Computed values

Crystal & Symmetry & Functional & Result & lab value \\
\hline
Hg$_{4}$Se$_{6}$Si & Cc & r2SCAN+rVV10 & hole effective mass m$_{h}$* at 11° to the [10$\bar{1}$] axis 0.55 m0; effective hole mass parallel to b 1.3 m0; hole effective mass m$_{h}$* at 11° to the [101] axis 1.4 m0 & - \\
RuW$_{2}$Te$_{4}$ (ruthenium tungsten telluride) & P1 & r2SCAN+rVV10 & hole effective mass m$_{h}$* at 19° to the [11$\bar{1}$] axis 0.53 m0; hole effective mass m$_{h}$* at 16° to the [1$\bar{1}$0] axis 1.2 m0; hole effective mass m$_{h}$* at 16° to the [111] axis 2.0 m0 & - \\
RbCuBeSe$_{2}$ (rubidium copper beryllium selenide) & Cmme & DFT-r2SCAN & hole effective mass along a 0.30 m0; m$_{h}$* along c 1.3 m0; effective hole mass parallel to b 6.8 m0 & - \\
Rb$_{2}$Fe$_{4}$O$_{7}$ (rubidium iron oxide) & P$\bar{3}$1m & r2SCAN+U & ab-plane hole mass 1.3 m0 & - \\
Rb$_{2}$Li$_{2}$TiS$_{4}$ (rubidium lithium titanium sulfide) & P4$_{2}$/mcm & r2SCAN+rVV10 & ab-plane hole mass 1.5 m0; m$_{h}$* along c 1.1 m0 & - \\
cinnabar-type HgSe & P3221 & r2SCAN+rVV10 & ab-plane hole mass 1.1 m0; m$_{h}$* along c 3.4 m0 & HgSe (zinc blende, F-43m): hole mass 0.78 m_e \\
RbGeH3 & P21/m & DFT-r2SCAN & m$_{h}$* along [10$\bar{1}$] 0.66 m0; hole effective mass m$_{h}$* at 22° to the [101] axis 2.1 m0; effective hole mass parallel to b 2.2 m0 & - \\
K3La2PuS6 & C2/m & r2SCAN+rVV10 & hole effective mass along a 44 m0 & - \\
KGaBiH & P3m1 & r2SCAN+rVV10 & ab-plane hole mass 0.23 m0; m$_{h}$* along c 5.3 m0 & - \\
AsSb$_{2}$Se$_{2}$ & C2/m & r2SCAN+rVV10 & m* of holes at 33° from the normal to (001) 0.23 m0; hole effective mass at 33 degrees from the crystallographic a direction 0.44 m0; effective hole mass parallel to b 0.68 m0 & - \\
NaCuO$_{2}$ (sodium copper oxide) & C2/m & DFT-r2SCAN & effective hole mass parallel to b 1.8 m0; hole effective mass at 5 degrees from the crystallographic a direction 2.8 m0; m* of holes at 5° from the normal to (001) 19 m0 & - \\
Na$_{2}$LiMnF$_{6}$ (sodium lithium manganese fluoride) & P2$_{1}$/c & r2SCAN+U & effective hole mass parallel to b 5.0 m0; hole effective mass along a 6.2 m0; hole effective mass m$_{h}$* normal to the (001) plane 46 m0 & - \\
K3Ca2TaO6 & C2/m & DFT-r2SCAN & hole effective mass at 6 degrees from the crystallographic a direction 3.3 m0; effective hole mass parallel to b 4.3 m0; m* of holes at 6° from the normal to (001) 10 m0 & - \\
BaZnAm$_{2}$O$_{5}$ (barium zinc americium oxide) & I4/mcm & DFT-r2SCAN & ab-plane hole mass 1.5 m0; m$_{h}$* along c 23 m0 & - \\
AlB$_{2}$O$_{6}$Sc & R$\bar{3}$ & DFT-r2SCAN & ab-plane hole mass 1.9 m0; m$_{h}$* along c 2.7 m0 & - \\
IOY & P4/nmm & r2SCAN+rVV10 & ab-plane hole mass 0.51 m0; m$_{h}$* along c 2.9 m0 & - \\